DFT results

[PET-OMat-S (machine-learned potential)] Ag6ZnSi [Pmm2]: shear modulus (Hill average) = 21.73 GPa, Young's modulus (Hill average) = 60.15 GPa